α-cristobalite SiO2(101) with 4.9 single silanols per nm², N atom (bonded to 2 C and Ga; accepting an H bond from O; one of 2 alike) of intact adsorbed Ga(NMe2)3, coverage 0.61 per nm² by r²SCAN+rVV10 (remark: at best metastable, as a reacted form is lower) → d(N–C) 1.46 Å, d(N–Ga) 1.88 Å, hydrogen-bond distance to the H of the donor O–H group 1.53 Å, vertical position with respect to the top non-H surface atom prior to adsorption 1.8 Å